Calculated properties

| Compound | Space group | Theory | Result |
|---|---|---|---|
| monoclinic BiCdISe2 | C2/m, monoclinic | r2SCAN+rVV10 | m_e*[010] 0.16 m₀; electron mass 2° off the c-axis 0.38 m₀; effective mass of conduction electrons along a direction inclined 2° to the reciprocal lattice vector a* 1.1 m₀ |
| monoclinic F5O5Te2Ti2 | P2_1/m, monoclinic | r2SCAN+U+rVV10 | effective mass of conduction electrons along a direction inclined 6° to the reciprocal lattice vector a* 8.0 m₀; electron mass 6° off the c-axis 21 m₀; m_e*[010] 24 m₀ |
| C6H4Cu2N2S2 | Ama2 | r2SCAN+rVV10 | c-axis electron effective mass 0.87 m₀; electron effective mass along the a axis 2.3 m₀; m_e*[010] 2.7 m₀ |
| monoclinic C15H20N2O2 | C2, monoclinic | r2SCAN+rVV10 | electron mass 6° off the c-axis 3.6 m₀; m_e*[010] 30 m₀; effective mass of conduction electrons along a direction inclined 6° to the reciprocal lattice vector a* 32 m₀ |
| trigonal thallium barium vanadium fluoride (TlBaVF6) | P3m1, trigonal | r2SCAN+U | m_e* (∥ ab) 48 m₀; c-axis electron effective mass 25 m₀ |
| C13H10BrN3O2 | P-1 | r2SCAN+rVV10 | effective mass of conduction electrons along a direction inclined 7° to the reciprocal lattice vector a* 3.5 m₀; m_e* at 8° from b 7.7 m₀ |
| hexagonal barium niobium oxide (BaNbO3) | P6_3/mmc, hexagonal | r²SCAN | m_e* (∥ ab) 0.87 m₀; c-axis electron effective mass 2.4 m₀ |
| Sb2OF8 | P2/c | r2SCAN+rVV10 | electron effective mass at 5° from [10−1] 0.92 m₀; m_e*[010] 1.0 m₀; effective mass of conduction electrons along a direction inclined 28° to the reciprocal lattice vector a* 1.3 m₀ |
| Ag2GeTe3 | Cmc21 | r2SCAN+rVV10 | c-axis electron effective mass 0.068 m₀; electron effective mass along the a axis 0.13 m₀; m_e*[010] 0.18 m₀ |
| Eu2TeI2 | P-3m1 | r2SCAN+rVV10 | m_e* (∥ ab) 0.35 m₀; c-axis electron effective mass 0.70 m₀ |
| tetragonal calcium silver zinc fluoride (CaAgZn2F8) | I-4m2, tetragonal | r²SCAN | m_e* (∥ ab) 8.2 m₀; c-axis electron effective mass 25 m₀ |
| monoclinic iron hafnium bromide (FeHfBr6) | C2/c, monoclinic | r2SCAN+U+rVV10 | electron effective mass along the a axis 3.3 m₀; m_e*[010] 6.3 m₀ |
| BaBiRuO6 | P312 | r²SCAN | m_e* (∥ ab) 3.0 m₀; c-axis electron effective mass 11 m₀ |
| rhombohedral cesium lead plutonium oxide (CsPb2PuO6) | R3, rhombohedral | r²SCAN | m_e* (∥ ab) 12 m₀ |
| C8H20N2O9 | C2/c | r2SCAN+rVV10 | m_e*[010] 5.8 m₀; electron mass 2° off the c-axis 46 m₀ |
| monoclinic copper magnesium oxide (CuMg2O3) | C2/m, monoclinic | r²SCAN | m_e*[010] 1.0 m₀; electron mass 24° off the a-axis 2.3 m₀; m_e* (24° from c*) 35 m₀ |